{"compound": "RbSnInBr4Cl2", "space_group": "C2", "system": "-2.4% biaxial strain in the (001) plane", "method": "r²SCAN", "remark": "without LO-TO splitting", "highest Γ-point phonon frequency [cm-1]": 240}
{"compound": "rhombohedral SrCdSSe", "space_group": "R3m, #160", "method": "r²SCAN", "lowest zone-centre optic mode frequency (negative when imaginary) [cm-1]": 73.20, "⟨ε_∞⟩": 5.987, "direction-averaged n(0)": 2.447, "signed birefringence (n_ε − n_ω)": -0.075}